{"compound": "F in a subsurface interstitial site of stepped Ir(211)", "system": "F coverage 9.6 atoms/nm² (7 per cell), most weakly bound atom at its most stable subsurface site within 2.15 Å of the surface, the rest staying adsorbed", "method": "BEEF-vdW on rescaled rev-vdW-DF2 geometries", "remark": "the same calculation in rev-vdW-DF2 missed its lab check on pure metals; metastable, as a structure with a displaced host atom lies over 1 eV lower", "energy relative to F on the surface [eV]": 5.16}
{"compound": "gas-phase reaction Si(CH3)3(OCH3) + CH3OH → Si(CH3)2(OCH3)2 + CH4", "method": "transition-state theory with Eckart tunneling on PW6B95-D3(BJ)//ωB97X-D3(BJ)", "remark": "the same calculation in ωB97M-V missed its lab check on rates", "log10 of the rate constant in cm³ molecule⁻¹ s⁻¹ (100 °C, high-pressure limit)": -38.1, "log10 of the rate constant in cm³ molecule⁻¹ s⁻¹ (200 °C, high-pressure limit)": -33.2, "log10 of the rate constant in cm³ molecule⁻¹ s⁻¹ (300 °C, high-pressure limit)": -30.0, "log10 of the rate constant in cm³ molecule⁻¹ s⁻¹ (400 °C, high-pressure limit)": -27.7}